DFT results

MgPd5Cu2 (I4/mmm) by r2SCAN => unscreened Drude plasma energy 5.90 eV, unscreened plasma energy (minimum over polarisation directions) 5.39 eV, Q_LSP (−ε′/ε″) at 633 nm 0.62, solar absorptance αs (opaque) 32 %, visible transmittance T_vis at a film thickness of 10 nm 29 %, spectral width of the hyperbolic regime 0.00 eV
La2Pt4Sn3Ge (P-4m2) by r2SCAN => unscreened Drude plasma energy 4.37 eV, unscreened plasma energy (minimum over polarisation directions) 2.45 eV, lowest plasmon excitation energy 12.57 eV, Q_LSP (−ε′/ε″) at 633 nm 0.23, solar absorptance αs (opaque) 43 %, visible transmittance T_vis at a film thickness of 10 nm 35 %
Y2Rh12P7 (P-3) by r2SCAN => unscreened Drude plasma energy 2.34 eV, unscreened plasma energy (minimum over polarisation directions) 1.93 eV, lowest plasmon excitation energy 20.56 eV, solar absorptance αs (opaque) 48 %, visible transmittance T_vis at a film thickness of 10 nm 22 %, spectral width of the hyperbolic regime 0.00 eV
Y4CuTeSe2 (P2/m) by r²SCAN+rVV10 => unscreened Drude plasma energy 2.92 eV, unscreened plasma energy (minimum over polarisation directions) 2.48 eV, lowest plasmon excitation energy 15.54 eV, Q_LSP (−ε′/ε″) at 633 nm 0.06, solar absorptance αs (opaque) 54 %, visible transmittance T_vis at a film thickness of 10 nm 56 %
ordered Mg3In0.75Al0.25 (P4/mmm) by r2SCAN => unscreened Drude plasma energy 7.56 eV, unscreened plasma energy (minimum over polarisation directions) 7.39 eV, lowest plasmon excitation energy 11.56 eV, Q_LSP (−ε′/ε″) at 633 nm 1.7, solar absorptance αs (opaque) 16 %, visible transmittance T_vis at a film thickness of 10 nm 18 %
RhPtCuSn (F-43m) by r2SCAN => unscreened Drude plasma energy 5.77 eV, lowest plasmon excitation energy 18.64 eV, Q_LSP (−ε′/ε″) at 633 nm 0.34, solar absorptance αs (opaque) 42 %, visible transmittance T_vis at a film thickness of 10 nm 36 %, mean imaginary part of the interband dielectric function from 800 to 2500 nm 21
PtCuGa4 (P4/mmm) by r2SCAN => unscreened Drude plasma energy 7.73 eV, unscreened plasma energy (minimum over polarisation directions) 7.52 eV, lowest plasmon excitation energy 14.99 eV, Q_LSP (−ε′/ε″) at 633 nm 1.0, solar absorptance αs (opaque) 25 %, visible transmittance T_vis at a film thickness of 10 nm 29 %
BaZn3As3 (Pm-3n) by r2SCAN => unscreened Drude plasma energy 3.56 eV, lowest plasmon excitation energy 12.69 eV, solar absorptance αs (opaque) 63 %, visible transmittance T_vis at a film thickness of 10 nm 60 %, mean imaginary part of the interband dielectric function from 800 to 2500 nm 8.7
CaAu2Ga (P63/mmc) by r2SCAN => unscreened Drude plasma energy 5.64 eV, unscreened plasma energy (minimum over polarisation directions) 3.89 eV, lowest plasmon excitation energy 11.99 eV, Q_LSP (−ε′/ε″) at 633 nm 1.7, solar absorptance αs (opaque) 29 %, visible transmittance T_vis at a film thickness of 10 nm 49 %
Ba2Zn2Al3 (C2/m) by r2SCAN => unscreened Drude plasma energy 3.31 eV, unscreened plasma energy (minimum over polarisation directions) 1.76 eV, lowest plasmon excitation energy 10.16 eV, solar absorptance αs (opaque) 46 %, visible transmittance T_vis at a film thickness of 10 nm 31 %, spectral width of the hyperbolic regime 0.00 eV
Ca2PdCu (Fm-3m) by r2SCAN => unscreened Drude plasma energy 5.75 eV, lowest plasmon excitation energy 5.34 eV, Q_LSP (−ε′/ε″) at 633 nm 1.6, solar absorptance αs (opaque) 32 %, visible transmittance T_vis at a film thickness of 10 nm 49 %, mean imaginary part of the interband dielectric function from 800 to 2500 nm 18
HfCr3Ge2 (P63/mmc) by r2SCAN => unscreened Drude plasma energy 1.82 eV, lowest plasmon excitation energy 18.83 eV, solar absorptance αs (opaque) 46 %, visible transmittance T_vis at a film thickness of 10 nm 19 %, spectral width of the hyperbolic regime 0.00 eV, mean imaginary part of the interband dielectric function from 800 to 2500 nm 30